Simulation summary

## elementary step SiBr$_{2}$* + * → SiBr* + Br* on C54-TiSi$_{2}$(111) with Si termination
harmonic transition-state theory on RPBE//rev-vdW-DF2 results
log10 of the forward rate constant in s⁻¹ at 200 °C: 8.3
log10 of the forward rate constant in s⁻¹ at 300 °C: 9.1
log10 of the forward rate constant in s⁻¹ at 400 °C: 9.6
base-10 logarithm of the per-site reverse rate constant in s⁻¹ at 300 °C and unit coverages: 9.6
log10 of the fraction of gas-phase collisions with the surface that lead to reaction at 300 °C: 0.0

## the reaction Mo(CO)(NO)* → Mo(NO)* + CO* on Mo(111)
harmonic transition-state theory on r²SCAN+rVV10//rev-vdW-DF2 results
remark: the same calculation in rev-vdW-DF2 missed its lab check on barriers
log10 of the forward rate constant in s⁻¹ at 200 °C: 6.1
log10 of the forward rate constant in s⁻¹ at 300 °C: 7.3
log10 of the forward rate constant in s⁻¹ at 400 °C: 8.1
base-10 logarithm of the per-site reverse rate constant in s⁻¹ at 300 °C and unit coverages: 9.3